Simulation summary

ordered Hf₀.₁₂₅Ti₀.₈₇₅N (#65), neutral titanium vacancy (VTi) (site 3 of 4), 32-atom simulation cell by PBEsol => density of states within about 0.4 eV of the Fermi level 0.358 states/eV per atom